rev-vdW-DF2 predicts that Ti(HN(CH3)2)(N(CH3)2)2(NH2)Cp adsorbed on N/Ti-terminated TiN(100) has a closest N(ads)–Ti(surf) contact of 2.15 Å, a r_max(Ti–N), adsorbate-internal bonds of 2.52 Å, a r_max(C–N), adsorbate-internal bonds of 1.48 Å, a r_max(Ti–C), adsorbate-internal bonds of 2.51 Å and a maximum C-C bond length within the adsorbate of 1.42 Å.